First-principles data

OH-terminated amorphous SiO₂ (4.1 OH nm⁻²), reaction O-H* + MoCp2H2 → O-MoH(C5H5)2* + H2 (MoCp2H2 = bis(cyclopentadienyl)dihydridomolybdenum) at a full inhibitor layer of (dimethylamino)trimethylsilane (bound by SiMe3(NMe2) + H* → SiC3H9* + C2H7N; 2.8 per nm²), less one molecule per cell,, 1.45 nm² surface unit cell; rev-vdW-DF2//r2SCAN+rVV10 (remark: not checked against measurements; a spectator ligand has slipped on or left its metal; one patch of a glass that a learned potential made; the slab has a lower form); ETS relative to the separated reactants: 1.80 eV; barrier height measured from the adsorbed state: 2.47 eV; increase in TS energy caused by the inhibitor, relative to the uninhibited surface, each at its best site: 1.59 eV